Calculations on BiSe$_4$Ta [No. 8] (+2% biaxial strain in the (100) plane) with optB88-vdW yield a density of states within about 0.2 eV of the Fermi energy of 0.342 states/eV per atom, an energy relative to the unstrained structure of 6.611 meV/atom and an average in-plane stress (σ$_{xx}$ + σ$_{yy}$)/2 (tensile > 0) of 1.879 GPa.
With rSCAN, we obtain for C15 ZrCo2 [Fd-3m] (spins ferromagnetic) a density of states within about 0.2 eV of the Fermi energy of 0.678 states/eV per atom, an electron spin polarization in an energy window around E$_F$ of 22.81 % and a largest local spin magnetic moment μ$_{spin}$ of 1.268 μB.
With PBE, we obtain for CSiV$_2$ [No. 166] a density of states within about 0.2 eV of the Fermi energy of 1.002 states/eV per atom and a Fermi-surface average of v$_F$ of 2.841 10⁵ m/s.
Calculations on B1 holmium arsenide (+3% biaxial strain in the (110) plane) with PBE (remark: not the ground state; doubtful) yield a density of states within about 0.2 eV of the Fermi energy of 8.583 states/eV per atom and an electron spin polarization in an energy window around E$_F$ of -97.23 %.
Calculations on HfO$_4$V [No. 65] (-3% biaxial strain in the (001) plane) with PBEsol yield a density of states within about 0.2 eV of the Fermi energy of 0.458 states/eV per atom, an electron spin polarization in an energy window around E$_F$ of 99.97 %, a largest local spin magnetic moment μ$_{spin}$ of 1.001 μB and an average in-plane stress (σ$_{xx}$ + σ$_{yy}$)/2 (tensile > 0) of -11.27 GPa.
Calculations on Co$_2$FeMn [No. 119] (on the lattice of MnFePt2) with PBE yield a density of states within about 0.2 eV of the Fermi energy of 1.564 states/eV per atom, a Fermi-surface average of v$_F$ of 1.633 10⁵ m/s, an electron spin polarization in an energy window around E$_F$ of -26.45 % and a largest local spin magnetic moment μ$_{spin}$ of 3.371 μB.
With LAK, we obtain for FeNi3 [Cmmm] (on the lattice of PdNi3) a density of states within about 0.2 eV of the Fermi energy of 0.708 states/eV per atom, a Fermi-surface average of v$_F$ of 3.767 10⁵ m/s, an electron spin polarization in an energy window around E$_F$ of -62.09 % and a largest local spin magnetic moment μ$_{spin}$ of 3.171 μB. When unstrained FeNi3 (Cu3Au type, Pm-3m) is measured, the ordered moment is 2.97 μB (for Fe, ordered, neutron diffraction).
With AM05, we obtain for technetium mononitride (TcN) [No. 225] a density of states within about 0.2 eV of the Fermi energy of 1.043 states/eV per atom and a Fermi-surface average of v$_F$ of 4.137 10⁵ m/s.
Calculations on As$_2$Ga$_3$InN$_2$ [No. 6] (+2.25% biaxial strain in the (001) plane) with MS2 yield a density of states within about 0.2 eV of the Fermi energy of 0.091 states/eV per atom.
Calculations on C$_4$Ta$_4$TiV [No. 12] (+2% biaxial strain in the (001) plane) with PBE yield a density of states within about 0.2 eV of the Fermi energy of 0.285 states/eV per atom.
Calculations on Ag$_3$In$_3$Li$_2$ [No. 8] (+1.5% biaxial strain in the (001) plane) with PBE (remark: doubtful: the k-mesh, or the interpolation on it, may be too coarse) yield a density of states within about 0.2 eV of the Fermi energy of 0.309 states/eV per atom.
With PBEsol, we obtain for Au$_2$LiSb$_2$ [No. 139] a density of states within about 0.2 eV of the Fermi energy of 0.284 states/eV per atom.
Calculations on MoPtNi [Imm2] (+2% uniaxial strain along [001], other dimensions held) with PBE yield a density of states within about 0.2 eV of the Fermi energy of 0.695 states/eV per atom and a Fermi-surface average of v$_F$ of 4.110 10⁵ m/s.
With LDA, we obtain for HfN$_5$Ti$_4$ [No. 12] a density of states within about 0.2 eV of the Fermi energy of 0.402 states/eV per atom.
With r2SCAN, we obtain for D022 titanium trialuminide [No. 139] (-2.4% uniaxial strain along [110], other dimensions held) a density of states within about 0.2 eV of the Fermi energy of 0.385 states/eV per atom, a Fermi-surface average of v$_F$ of 5.172 10⁵ m/s, an energy relative to the unstrained structure of 8.917 meV/atom and a uniaxial normal stress (compression negative) of -7.810 GPa.
Calculations on MnNi$_3$Pt$_2$ [No. 123] with LAK yield a density of states within about 0.2 eV of the Fermi energy of 0.601 states/eV per atom, an electron spin polarization in an energy window around E$_F$ of -50.49 % and a largest local spin magnetic moment μ$_{spin}$ of 3.701 μB.